GaAgSi₂As₂P₂ (C2); r2SCAN meta-GGA; net moment: 0.00 μB/atom
wurtzite-stannite Cu2ZnGeS4 (Pmn21); HSE06 hybrid DFT; net moment: 0.00 μB/atom
MgGeSe₃ (C2/m); r2SCAN meta-GGA; net moment: 0.00 μB/atom
KSe3 (C2); r²SCAN+rVV10; net moment: 0.00 μB/atom
Na₂AuBi intermetallic (Cmcm); r²SCAN+rVV10; net moment: 0.00 μB/atom
strontium bismuth oxide (Sr₃Bi₂O) (Cmcm); r²SCAN+rVV10; net moment: 0.00 μB/atom
yttrium zirconium nitride (YZr₂N₃) (P3̄m1); GGA-PBEsol; net moment: 0.00 μB/atom
V2Mo2O11 (Imm2); r²SCAN+rVV10; net moment: 0.00 μB/atom
lanthanum copper silicide (LaCuSi₃) (I4mm); GGA-PBEsol; net moment: 0.00 μB/atom
indium sulfide (P6₃mc); r²SCAN+rVV10; net moment: 0.00 μB/atom
Cs4FeWO8 (P21/m); r²SCAN+U (remark: the magnetic order is undecided); net moment: 0.00 μB/atom
lead molybdate (I4₁/amd); r2SCAN meta-GGA; net moment: 0.00 μB/atom
Lu5Sn3O (P63/mcm); r²SCAN+rVV10; net moment: 0.00 μB/atom
barium oxide (P4/nmm); r2SCAN meta-GGA; net moment: 0.00 μB/atom
cesium chloride (CsCl₃) (R3̄m); HSE06+D3; net moment: 0.00 μB/atom
alpha-LiAlO2 (R-3m); r2SCAN meta-GGA; net moment: 0.00 μB/atom